Simulation summary

| Compound | Space group | Case | Theory | Energy relative to the unstrained structure [meV/atom] | Mean in-plane stress (negative in compression) [GPa] |
|---|---|---|---|---|---|
| orthorhombic La₂CuN₃ (lanthanum copper nitride) | Immm, orthorhombic | +2.4% (100) biaxial strain, out-of-plane dimension fixed | MACE-MPA-0 (machine-learned potential) | 17.61 | 7.406 |